Crystal	System	Functional	Remark	Result
amorphous mixed oxide of indium, gallium and zinc in the atomic proportions 1:3:2	O atom (bonded to 3 Ga and 1 Zn at 1.89 to 2.08 Å), melt-quench model no. 3, without defects	r²SCAN with semicore states	such values missed their lab check; a learned potential made the glass	¹⁷O quadrupole coupling constant (C_Q) 1.65 MHz
a-Al<sub>2</sub>O<sub>3</sub> with OH coverage of 7.2 nm⁻²	surface Al atom (bonded to 5 O, and to O of the adsorbate; 1.9 Å below the adsorbate-free surface's top heavy atom) beside intact adsorbed MeSO3H, at a coverage of 0.90/nm²	PBEsol ΔSCF on r²SCAN+rVV10 geometries	its lab check passed, but had no case like this; one small patch, and a learned potential made the glass; the surface is metastable, as it has a lower form; at best metastable, as a reacted form is lower	Al 2p3/2 core-level shift with respect to the substrate line 0.87 eV